SrRh2B2N (space group I4/mmm, No. 139), Ca dopant on a Sr site (Ca_Sr), substituted fraction x = 1/5
functional: r2SCAN+D3(BJ)-ATM
substitution energy: -0.16 eV

CdHg2ZnTe4 (space group P-42m, No. 111), Ga dopant on a Zn site (Ga_Zn), substituted fraction x = 1/4
functional: r2SCAN+SOC
remark: doubtful: it includes the strain energy of another functional's geometry
substitution energy: 0.75 eV

Bi3SbSe3Te3 (space group Cm, No. 8), Hf dopant on a Bi site (Hf_Bi) (site 2 of 3), substituted fraction x = 1/9
functional: PET-OMat-S+D3(BJ) (machine-learned potential)
substitution energy: -1.85 eV

CuPN2 (space group I-42d), Bi substituting for Cu, 1 in 8
functional: r²SCAN
remark: doubtful: two programs disagree under PBEsol
substitution energy: 6.58 eV

Hf2Zr2S5Te3, P dopant on a S site (P_S) (site 3 of 5) in a sheet, substituted fraction x = 1/15
functional: GGA-PBEsol
remark: doubtful
substitution energy: 2.10 eV

chalcopyrite CuGaTe2 (space group I-42d), Mg substituting for Cu, under +2% of biaxial strain in the (001) plane, 1 in 8
functional: GGA-PBEsol
substitution energy: -0.46 eV

Sc2ZnGa (space group P4/mmm, No. 123), Si dopant on a Ga site (Si_Ga), substituted fraction x = 1/8
functional: r2SCAN+SOC
substitution energy: 0.06 eV

ordered SrMg0.8Zn0.2 (space group P4/mmm, No. 123), Al dopant on a Zn site (Al_Zn), substituted fraction x = 1/4
functional: HSE06
remark: doubtful: it includes the strain energy of another functional's geometry
substitution energy: -0.05 eV

MoRu4Ni3 (space group Pmm2, No. 25), Co dopant on a Ru site (Co_Ru) (next to 4 Mo, 4 Ni and 4 Ru), substituted fraction x = 1/16
functional: rev-vdW-DF2
remark: doubtful: it includes the strain energy of another functional's geometry
substitution energy: 0.05 eV

Zr8C5N3 (space group R-3m, No. 166), O dopant on a N site (O_N), substituted fraction x = 1/6
functional: SevenNet-l3i5 (machine-learned potential)
substitution energy: -1.69 eV

MgIn2Se4 (space group I-4, No. 82), Hg dopant on an In site (Hg_In) (site 1 of 2), substituted fraction x = 1/10
functional: GGA-PBEsol
substitution energy: 1.89 eV

ScRh2Pt (space group P4/mmm, No. 123), Ti dopant on a Sc site (Ti_Sc), substituted fraction x = 1/8
functional: r²SCAN
substitution energy: 0.13 eV

Nb4Mo3Ru7 (space group P2/m, No. 10), Ta dopant on a Mo site (Ta_Mo) (8-fold site), substituted fraction x = 1/6
functional: GGA-PBEsol
substitution energy: -1.11 eV

La6CoTe2 (space group P31m, No. 157), Sr dopant on a La site (Sr_La) (13-fold site), substituted fraction x = 1/18
functional: r²SCAN
remark: doubtful: the cells may differ in a second way, such as a distortion that only some of them made, so their differences needn't come from the stated change
substitution energy: 0.38 eV

AlB3As4 (space group R3m, No. 160), Te dopant on an As site (Te_As) (site 4 of 4), substituted fraction x = 1/16
functional: SevenNet-0 (machine-learned potential)
substitution energy: 0.68 eV

ordered In1.5Ga0.5O3 (space group R-3, No. 148), Ge dopant on a Ga site (Ge_Ga) (site 2 of 2), substituted fraction x = 1/4
functional: LDA
remark: doubtful
substitution energy: 0.82 eV

β-K2SO4-type Ba2SiO4, Bi dopant on a Si site (Bi_Si), substituted fraction x = 1/4
functional: r2SCAN+rVV10
substitution energy: 8.74 eV

Sc8As3Se4 (space group C2/m, No. 12), Ga dopant on an As site (Ga_As) (site 2 of 2), substituted fraction x = 1/6
functional: PET-MAD-S 1.6 (machine-learned potential)
substitution energy: 2.03 eV

Pt2CuAl3 (space group P-4m2), Pb substituting for Al (next to 4 Pt), 1 in 12
functional: MACE-MPA-0 (machine-learned potential)
substitution energy: 1.92 eV

MnRu4FeGa2 (space group P4/mmm, No. 123), Si dopant on a Ga site (Si_Ga) (site 1 of 2), substituted fraction x = 1/8
functional: r2SCAN+rVV10
substitution energy: -1.05 eV

SrZrPdTe3 (space group P2_1/m, No. 11), Fe dopant on a Pd site (Fe_Pd), substituted fraction x = 1/4
functional: LDA
remark: doubtful: it includes the strain energy of another functional's geometry
substitution energy: 1.58 eV

BaZnSn2 (space group C2/c), Ag substituting for Zn, 1 in 8
functional: PET-OMat-S (machine-learned potential)
substitution energy: -0.13 eV

Ti2Mo2Ru (space group I4/mmm), Sc substituting for Ti, 1 in 10
functional: PET-MAD-S 1.6 (machine-learned potential)
substitution energy: 0.63 eV

Ru3IrNiAl5 (space group P4mm), Cu substituting for Ni, 1 in 4
functional: GGA-PBEsol
substitution energy: 0.61 eV

CsGaS3 (space group P21/c), Ge substituting for Ga, 1 in 8
functional: r2SCAN+rVV10
substitution energy: 2.22 eV

AuAlS2 (space group Ibam, No. 72), Si dopant on an Al site (Si_Al), substituted fraction x = 1/8
functional: rev-vdW-DF2
substitution energy: 2.89 eV

YAg5 (space group F-43m, No. 216), In dopant on an Ag site (In_Ag) (6-fold site), substituted fraction x = 1/20
functional: HSE06
substitution energy: -0.47 eV

Sr2Fe3O3S2 (space group Pbam), Cl substituting for S, 1 in 8
functional: LDA
remark: doubtful: it includes the strain energy of another functional's geometry
substitution energy: -0.06 eV

Hf4BC3 (space group Pm-3m, No. 221), O dopant on a B site (O_B), substituted fraction x = 1/4
functional: GGA-PBEsol
substitution energy: -5.59 eV

Ta6Mo (space group R-3m, No. 166), Nb dopant on a Ta site (Nb_Ta) (next to 3 Mo and 11 Ta), substituted fraction x = 1/24
functional: HSE06
substitution energy: 0.08 eV

Hf2PtS6 (space group P-3m1, No. 164), P dopant on a S site (P_S) (site 3 of 3), substituted fraction x = 1/24
functional: rVV10
substitution energy: 2.62 eV

IrAl2 (space group P31m, No. 157), Sn dopant on an Al site (Sn_Al) (13-fold site), substituted fraction x = 1/36
functional: PET-OMat-S (machine-learned potential)
substitution energy: 1.42 eV